Simulation summary

At the r²SCAN level, the 193Ir Mössbauer spectrum of RuIrCu (P4/nmm) shows a quadrupole splitting (Ir) of 1.09 mm/s, a field gradient Vzz (Ir) of 7.05 ×10²¹ V/m² and a field gradient's asymmetry (Ir) of 0.00. At the r2SCAN with spin–orbit coupling level, orthorhombic Pd₂Pt₅Rh (Fmmm) shows a magnetic anisotropy constant of 5.00 MJ/m³, a magnetic anisotropy energy of 3.8 meV per magnetic atom, a magnetic anisotropy field of 31 T, a magnetic hardness parameter of 6.23 and a bound on the energy product of 32 kJ/m³. At the r2SCAN with spin–orbit coupling level, tetragonal As₂Co₄Mg (P4₂/mnm) shows a magnetic anisotropy constant of 0.21 MJ/m³, a magnetic anisotropy energy of 0.031 meV per magnetic atom, a magnetic anisotropy field of 0.86 T, a magnetic hardness parameter of 0.83 and a bound on the energy product of 76 kJ/m³. At the r²SCAN level, orthorhombic F₂N₄NbSr₅ (Amm2) shows a distance to the next valence band of its spin of 1.71 eV. According to r2SCAN with spin–orbit coupling, monoclinic Ni₂Pd₆V (C2/m) has a magnetic anisotropy constant of 0.032 MJ/m³ and a magnetic anisotropy energy of 0.0084 meV per magnetic atom. At the r2SCAN+rVV10 level, tetragonal HgMgSe₂ (P-4m2) shows a field gradient Vzz (Hg) of -1.99 ×10²¹ V/m² and a field gradient's asymmetry (Hg) of 0.00. At the r²SCAN level, orthorhombic PtZr (Pnma) shows a field gradient Vzz (Pt) of 28.8 ×10²¹ V/m² and a field gradient's asymmetry (Pt) of 0.12. According to r²SCAN, Mg3Au2Ge (P4/mmm) has a field gradient Vzz (Au) of 1.92 ×10²¹ V/m², a field gradient's asymmetry (Au) of 0.00, a quadrupole coupling size (Au) of 25.4 MHz and a highest NQR line (Au) of 12.7 MHz. At the r2SCAN+U level, monoclinic O₉P₃W (Cc) (T/K = 300) shows a lattice thermal conductivity within one 100 nm grain (a) of 1.1 W/(m K) and a lattice thermal conductivity within one 100 nm grain (c) of 1.1 W/(m K). According to r2SCAN with HSE06 band edges, a substitutional N impurity at the O site in tetragonal AuLaO (P4/nmm) (Δμ at the growth limit of lowest defect ΔH_f) (remark: further charges may be stable; The perfect crystal gains by a distortion that a defect or a carrier set off in another calculation, so it is probably unstable at 0 K, and these numbers are for the undistorted form) has a formation energy with Fermi level in mid gap of 0.98 eV. According to r²SCAN, a neutral vacancy on the Pm sublattice in orthorhombic PdPmTh₂ (Cmcm) (μ_Pm at the Pm-rich limit) has a unrelaxed formation energy of 2.93 eV. According to GW (G0W0 from r2SCAN), tetragonal Hf₂NiRuSb₂ (I-42d) has a theoretical band gap of 0.74 eV. At the HSE level, a substitutional Ni impurity at the Hf site in melt-quenched amorphous HfSiO₄ (site-averaged) (remark: this method missed its lab check; a learned potential made the glass) shows a vertical level above valence band (charge -1 to -2) of 3.54 eV and a vertical level below conduction band (charge -1 to -2) of 2.40 eV. According to r2SCAN shifted to the HSE06 gap, K2SrHgF8 (P2/m) has a direct absorption at 589 nm of 12 per μm. At the r2SCAN with spin–orbit coupling level, BaPd(SeO3)2 (C2/c) shows a undoped Seebeck coefficient with scattering by density of states (900 K) of 300 μV/K. At the r2SCAN+U level, trigonal CsO₈S₂V (P-3) (T/K = 300) shows a median lifetime (heat carriers along the best direction) of 2.0 ps.